DFT results

Crystal  Space group  Case  Theory  Remark  Result
RbMg4Mn6O15  Im-3m  (100) surface, ending in RbMn4O7 over 4 O  DFT-r2SCAN  -  work function 4.37 eV
As2O5  P41212  W on As's site, site 4a at 0.1 0.1 0  DFT-HSE06  further charges may be stable  transition level above valence band (+1/0) 3.06 eV; transition level below conduction band (+1/0) 0.63 eV
Cs2(UO2)2(SO4)3(001) surface  P-42_1m, no. 113  a half-occupied layer of Cs termination above Cs, from the bulk band edges  DFT-HSE06  -  ionization potential 7.01 eV
hexagonal La2O3  -  neutral O vacancy (on the site with bonds of La 2.73, La 2.73, La 2.73, La 2.73, La 2.73, La 2.73 Å), q=0  RPA+ on HSE06's orbitals  this method missed its lab check  formation energy (against half a free O2 molecule) 6.63 eV